DFT-r2SCAN predicts that interstitial F at the coherent twin boundary on (10-11) in Ru (P63/mmc) (remark: not checked against measurements) has a segregation energy (on the lowest site in the fault, negative if bound) of -1.297 eV. HSE06 on r2SCAN geometries (VASP) predicts that V on Si's site at the stacking fault (4,1) on (0001) in SiC (P6₃mc, No. 186) (4H polytype, Zhdanov numbers counted towards the Si face, charge +1) (remark: not checked against measurements; uncertain by about 0.005 eV from the potential step across the fault) has a segregation energy (on the site nearest the fault plane, negative if bound, from the bulk's cubic site, from the side of the polar fault on which the guest's energy is lower) of 0.077 eV and a segregation energy (on the lowest site near the fault, negative if bound, from the bulk's cubic site, from the side of the polar fault on which the guest's energy is lower) of 0.000 eV.